Computed values

Crystal & Symmetry & Case & Method & Remark & Result \\
\hline
diamond cubic Si & Fd-3m & Au on Si's site next to N on Si's site, charge +1, spin 1/2, about C1 symmetry, nucleus: Si with 4 Si at 2.32 to 2.36 Å, 6.09 Å from the atom with the most spin & hybrid DFT (HSE06) & - & ∫(ρ↑ − ρ↓) dV over the atom's Voronoi cell 0.041 electrons; PAW-sphere s spin population of the atom 0.001 electrons; atomic p spin population ρ$_p$ (PAW sphere) 0.013 electrons; d-orbital spin population in the atom's PAW sphere 0.003 electrons \\
4H-silicon carbide & P6$_3$mc, No. 186 & hydrogen-hydrogen pair (H$_{i}$–H$_{i}$), 4H polytype, charge -1, spin 1/2, about C1 symmetry, nucleus: Si with 4 C at 1.89 to 1.90 Å and 1 H at 1.90 Å, 1.9 Å from the atom with the most spin & DD-PBE0 on HSE06 geometries & this charge is never the stable one & ∫(ρ↑ − ρ↓) dV over the atom's Voronoi cell 0.018 electrons \\